First-principles data

With WC, we obtain for t-HfO2 (remark: doubtful: it includes the strain energy of another functional's geometry) a relative total energy (P21/c phase taken as zero) of 44.96 meV per atom.